Computed values

| Compound | Space group | System | Theory | Remark | Result |
|---|---|---|---|---|---|
| acid dissociation [Hf(C2H4NO2)2(OH)2(H2O)] ⇌ [Hf(C2H4NO2)2(OH)3]⁻ + H⁺ in water | - | ligand, in any protonation state: glycinate | ωB97M-V/C-PCM//B3LYP-D4 with no outer waters and a literature proton hydration energy | the same calculation in ωB97M-V/SMD missed its lab check | pKa value at 25 °C 4.6 |
| gas-phase ion-pair formation e⁻ + SeMe(NHtBu) → Se(NHtBu)⁺ + CH3⁻ + e⁻ | - | - | r²SCAN-D4//ωB97X-D3(BJ) | not checked against measurements | thermodynamic threshold energy at 0 K 9.92 eV |
| HCHO* → HCO* + H* on the Si-terminated Mo5Si3(110) surface | - | - | harmonic transition-state theory on rev-vdW-DF2 | this method missed its lab check on barriers | log10 k_fwd (s⁻¹) at 200 °C 5.1; log10 k_fwd (s⁻¹) at 300 °C 6.6; log10 k_fwd (s⁻¹) at 400 °C 7.6; lg(k_rev/s⁻¹) at 300 °C, site-normalised, unit coverages 7.2; log10 of the reactive sticking coefficient at 300 °C 0.0 |
| molybdenum monocarbide | P-6m2, no. 187 | silicon diffusing by the vacancy mechanism, replacing carbon, with a carbon-site vacancy as its partner | RPBE on r²SCAN geometries | not checked against measurements | binding energy of the solute–vacancy pair (positive values mean binding) 0.18 eV |
| ZrO2(-111) (monoclinic, hydroxylated, bridging OH at 4.5 nm⁻²) | - | surface Zr atom (bonded to 6 O, and to O of the adsorbate; 1.2 Å below the adsorbate-free surface's top heavy atom) beside adsorbed atomic O, areal coverage of 0.75 per square nanometer | r²SCAN on r²SCAN+rVV10 geometries | a bond of the surface opens | ground-state partial charge on Zr from Bader analysis 2.68 e; final-state Bader charge of Zr, including the core-hole charge 2.72 e |
| vapor-phase conversion of SiHCl3 and Ga(CH3)3 into SiCl3CH3 and GaH(CH3)2 by exchange of ligands | - | - | PBE0-D3(BJ)//ωB97X-D3(BJ) | not checked against measurements | ΔH_rxn at 298 K -31.7 kJ/mol |
| tetragonal (P42/nmc) ZrO2 with Sn on 6.25% of the cation sites | - | clamped to the polar phase's (111) plane at -2% biaxial strain, in its own lowest orientation, one quasi-random Zr30Sn2O64 cell | DFT (LDA) | the same calculation in r2SCAN+rVV10 missed its lab check; functionals disagree widely | mean static dielectric constant at fixed strain 44.2; clamped out-of-plane static dielectric constant, with the fourfold axis tilted about 55° from the normal 59.9; smallest principal component of the clamped static dielectric tensor 21.0; intermediate principal component of the static permittivity tensor (clamped) 36.3; maximum principal static dielectric constant, strain-clamped 75.3 |
| beta-carborundum | - | point defect Cl(C), defect charge +2, spin moment 1 μ_B, phonon-electron scattering not included | PBEsol (partly with r²SCAN force constants) + T-matrix and Boltzmann transport | the same calculation in r2SCAN missed its lab check on dopants that give free carriers; the defect's scattering is probably a little low; leaves out scattering by the defect's spin or reorientation; may not be converged in the phonon mesh; from a small supercell, whose images affect the defect strongly | defect concentration giving Δκ_L/κ_L,0 = −10% at 300 K 3.9e+18 cm⁻³; defect concentration giving Δκ_L/κ_L,0 = −50% at 300 K 8e+19 cm⁻³ |
| ZrO2:(Ca,W) in the polar Pca2₁ phase, on 3.12% and 3.12% of cation sites respectively | - | zero stress, single Zr30CaWO64 SQS, homogeneous polarization switching via the tetragonal phase | r²SCAN+rVV10 | - | anion switching displacement relative to the cations (mean) 0.570 Å; effective charge per anion over the polarisation reversal path -1.97 e |
| clean Cu(100) single-crystal surface | - | ordered monolayer of the alcohol C18H38O (R-OH → RO* + ½ H2, R = octadecyl) | BEEF-vdW on rev-vdW-DF2 geometries | this kind of calculation missed its lab check | optimal packing density among 3.94, 4.51 and 5.26 (lowest energy per molecule) 4.51 molecules/nm² |
| uncovered (110) face of molybdenum | - | band of the Mo-F stretch of F bonded to Mo and W (4 modes per cell) at the reacting site after the step WF6 → WF5* + F*, computational cell 1.1 nm² in area | rev-vdW-DF2 | such values missed their lab check in r2SCAN+rVV10; the product may have lower forms | intensity-weighted average harmonic wavenumber 337 1/cm |
| borosilicate glass with four B to 15 Si (modelled as Si30B8O72) | - | reaction Si-O + HCl → Si-Cl + H-O of one molecule with one Si-O bond, at one 1.62 Å bond picked as typical, with the attacked Si bonded to 4 O, and the leaving O to 2 Si at an angle of 130° to the bond | PBE0-D3(BJ) on r²SCAN+rVV10 geometries | the same calculation in r2SCAN+rVV10 missed its lab check on reaction energies; the glass is a bond-switching model | product-state energy with the free molecule plus empty glass as the zero of energy (negative = more stable) 0.77 eV |